Computed values

Task: estimate the r2SCAN result for Ta2Nb5Mo in I4/mmm.
Answer: B0 192 GPa

Task: estimate the r2SCAN result for LiSrAs in Pnma.
Answer: B0 42 GPa